1. AlGa$_{2}$InP$_{3}$Sb (space group Cm, monoclinic): AM05 (remark: doubtful: it includes the strain energy of another functional's geometry) E$_{mix}$ (ref. In$_{3}$AlP$_{3}$Sb and Ga$_{3}$AlP$_{3}$Sb, both R3m) 12.51 meV/atom